Calculated properties

Task: estimate the GGA-PBEsol result for MoO8V2 (space group Cmm2).
Answer: strong-absorption onset (α = 10 μm⁻¹) 2.329 eV, optical extinction coefficient at a wavelength of 589 nm 0.248 and index of refraction at 193 nm 1.808

Q: What does PBEsol+U give for zinc telluride (space group P42/mnm)?
A: The strong-absorption onset (α = 10 μm⁻¹) is 2.702 eV, the reflectivity R(λ = 589 nm) is 29.44 %, the index of refraction at 589 nm is 3.347, the optical extinction coefficient at a wavelength of 589 nm is 0.281, the index of refraction at 193 nm is 1.241 and the optical extinction coefficient at a wavelength of 193 nm is 2.401.
Experimentally, ZnTe (sphalerite, F-43m) has a refractive index of 2.71 (298 K, average between LO phonon and gap (n infinity)).

Task: estimate the HSE result for Ca4TeSF4 (space group Cmmm) (+1.2% uniaxial strain along [010]).
Answer: strong-absorption onset (α = 10 μm⁻¹) 4.015 eV, reflectivity R(λ = 589 nm) 12.65 %, index of refraction at 589 nm 2.104, optical extinction coefficient at a wavelength of 589 nm 0.000, index of refraction at 193 nm 2.267 and optical extinction coefficient at a wavelength of 193 nm 1.814

Q: What does HSE give for PbS6SnSr4 (space group C2/m)?
A: The strong-absorption onset (α = 10 μm⁻¹) is 2.502 eV, the reflectivity R(λ = 589 nm) is 24.20 %, the index of refraction at 589 nm is 2.937, the optical extinction coefficient at a wavelength of 589 nm is 0.000, the index of refraction at 193 nm is 1.214 and the optical extinction coefficient at a wavelength of 193 nm is 1.660.